Simulation summary

HfO2: monoclinic HfO2 with 2 F and 1 N added, and 2 O removed, in charge state −1, structure 41f65e / PBEsol / energy from the start: -0.98 eV
SiC: 4H-SiC with 1 B, 2 C and 1 O added, and 1 Si removed, in charge state −1, structure a1e57e / DFT (r2SCAN) / energy from the start: -2.45 eV
Si: silicon with 2 O and 2 P added, and 2 Si removed, in charge state +1, structure 06bcbe / PBEsol / energy from the start: -2.36 eV
GaN: GaN with 1 C, 1 Mg and 1 H added, and 1 Ga and 1 N removed, in charge state −1, structure 5beb82 / PBEsol / energy from the start: -0.21 eV
C: diamond with 1 C and 3 H added, in charge state +1, structure 586969 / PBEsol / energy from the start: -0.02 eV
SiO2: α-quartz with 1 N and 3 H added, in charge state +1, structure 74dbec / PBEsol / energy from the start: -5.96 eV
Ge: the Ge(001) surface with 3 P and 3 H added, structure a2b51d / PBEsol / energy from the start: 0.47 eV
Cu: the Cu(111) surface with 3 O added, structure f97b16 / PBEsol / energy from the start: -0.38 eV
MgO: MgO with 1 B, 1 C and 1 H added, and 1 O removed, in charge state +2, structure b76620 / PBEsol / energy from the start: -2.13 eV
WSe2: monolayer WSe2 with 2 O and 1 H added, and 1 Se removed, structure 0c6724 / DFT (r2SCAN) / energy from the start: -3.46 eV
Al2O3: α-Al2O3 with 1 Cl and 1 N added, and 3 O removed, structure d8ab6c / PBEsol / energy from the start: 0.15 eV
BN: monolayer hexagonal BN with 1 C and 1 O added, and 3 B removed, structure 38be5b / PBEsol / energy from the start: -9.69 eV